Simulation summary

## bare β-Ga2O3(010), surface Ga atom (bonded to 5 O; 1.7 Å below the adsorbate-free surface's top heavy atom) beside reacted ZnEt2 (split into C2H5Zn (on Ga and O) and C2H5 (on Ga)), coverage 0.73 per nm²
PBEsol ΔSCF on r2SCAN+rVV10 geometries results
remark: its lab check passed, but had no case like this; the surface is metastable, as it has a lower form; other products may be lower
Ga 2p3/2 core-level shift with respect to the substrate line: 0.40 eV